At the AM05 level, yttrium fluoride (space group P-3c1, #165) (remark: doubtful: it includes the strain energy of another functional's geometry) shows a formation energy from the elements of -4.19 eV atom⁻¹. When YF3 (Pnma) is measured, the formation enthalpy is -1718.8 kJ/mol (298 K). According to rigid-ion Morse (force field), a (001) slab of BaMgO2 (space group Pnma, #62) (film thickness 18.0 Å) has an E_surf of 1.06 J/m^2. At the optB88-vdW level, Cd substituting for Pd (Cd_Pd) (5-fold site) in Ba2PtPd3Ga4 (space group C222, #21) (1 of 9 replaced) (remark: doubtful: it includes the strain energy of another functional's geometry) shows a substitution energy E_sub of 0.90 eV. At the DFT (r2SCAN) level, a neutral Pd interstitial (Pd_i) in Rb2PdF2Cl2 (space group Cmmm, #65) (28-atom simulation cell) (remark: doubtful: the moment doesn't fit the electron count, so bands are partly filled on this k-mesh) shows a net spin magnetic moment per cell of 0.667 Bohr magnetons and a largest atomic spin magnetic moment of 0.320 Bohr magnetons.